MACE-MPA-0+D3(BJ) (machine-learned potential) run on Ba2HfZrO6 [Fm-3m], -2% biaxial strain in the (001) plane finished: lowest Γ-point phonon frequency excluding acoustic modes (imaginary reported as negative) = -90.06 1/cm
PBEsol run on Hg2TiSe2S2 [#42] finished: lowest Γ-point phonon frequency excluding acoustic modes (imaginary reported as negative) = 22.13 1/cm